SevenNet-l3i5 (machine-learned potential) run on PtCo3Ir4Sr8 (R3m) finished: excess enthalpy over a mechanical mixture of R3m Sr2IrPt and R3m Sr2IrCo = -6.201 meV atom⁻¹
r2SCAN run on Sr4Ir2CoPt (Pm) (remark: doubtful: it includes the strain energy of another functional's geometry) finished: excess enthalpy over a mechanical mixture of R3m Sr2IrPt and R3m Sr2IrCo = -6.497 meV atom⁻¹